At the HSE06 hybrid DFT level, PbGe$_3$ (space group #115) (biaxial ε$_∥$ = -0.5%, (110) plane) shows a density of states within about 0.2 eV of the Fermi energy of 0.037 states/eV per atom.

According to GW (G0W0 from r²SCAN), InBN$_2$ (space group #156) has a calculated direct band gap of 1.765 eV.

At the r2SCAN meta-GGA level, Ta$_4$Pt$_3$ (space group #191) shows a heat of formation of -0.52 eV per atom.

According to MACE-MPA-0 (machine-learned potential), TiSi (space group Cmmm) (+1% uniaxial strain along [001]) has a softest optical mode frequency at q = 0 (negative if unstable) of 147.9 1/cm.

At the r2SCAN meta-GGA level, trigonal NiBaO2 (space group P3121) (on the lattice of BaZnO2) shows a maximum atom-resolved spin moment of 1.591 μ_B.

According to mTASK, MgMnMo$_2$O$_8$ (space group #3) (biaxial ε$_∥$ = +0.5%, (010) plane) has a maximum atom-resolved spin moment of 4.619 μ_B.

According to DFT (PBEsol), ordered ZrTa$_{1.5}$Nb$_{0.5}$N (space group #99) (biaxial ε$_∥$ = -0.8%, (001) plane) has a density of states within about 0.2 eV of the Fermi energy of 0.627 states/eV per atom, a total energy per atom referenced to zero strain of 2.104 meV/atom and an average in-plane stress (tensile positive) of -2.749 GPa.

At the r2SCAN meta-GGA level, Cr$_3$Co$_7$ (space group #12) (remark: doubtful: a missing or small moment may come from starting with too little spin, or none) shows a volume per atom of 10.3 A^3/atom.

At the PET-OMat-S (machine-learned potential) level, ordered SnSe$_{0.4}$Te$_{0.6}$ (space group #71) shows a softest optical mode frequency at q = 0 (negative if unstable) of -57.58 1/cm.

According to G0W0+BSE, KLi$_2$InF$_6$ (space group #148) has a binding energy of the lowest zero-momentum exciton of 2.745 eV, a lowest dipole-allowed exciton energy of 7.400 eV and a refractive index at λ = 589 nm from the Bethe–Salpeter equation of 1.376.

According to r²SCAN+D3(BJ), DyIBr (space group #11) (cell parameters taken from LaIBr) has a density of states within about 0.2 eV of the Fermi energy of 1.438 states/eV per atom, a spin polarization near the Fermi level of -70.70 % and a maximum atom-resolved spin moment of 4.172 μ_B.

At the r2SCAN meta-GGA level, UReB3 (space group P63/mmc) (+2.4% uniaxial strain along [11-20], other dimensions held) shows a ⟨d$_{NN}$⟩ of 2.021 Å, a shortest bond length from B to its first coordination sphere of 1.735 Å and a maximum first-shell bond length around boron of 1.747 Å.

At the PET-OMat-S (machine-learned potential) level, TaRh$_5$ (space group #65) shows a volume per atom of 14.6 A^3/atom.

According to DFT-LDA, Hf$_3$TaS$_2$Te$_5$Se (space group #6) has a density of states within about 0.4 eV of the Fermi energy of 0.409 states/eV per atom.

At the r2SCAN meta-GGA level, Sn$_5$Ge$_2$C$_3$ (space group #160) shows a heat of formation of 0.59 eV per atom.

According to DFT (PBEsol), LiNdSe$_2$ (space group #166) has a maximum atom-resolved spin moment of 3.096 μ_B.